V-Pd-Li compound V₂PdLi in P4/mmm by PBEsol+DMFT => largest long-lived d-shell local moment in the paramagnetic state 0.514 Bohr magnetons, largest instantaneous d-electron local moment 2.035 Bohr magnetons, quasiparticle mass renormalization 1.486
CBrAs in R3m by RPA@r2SCAN => formation energy from the elements 0.9 eV per atom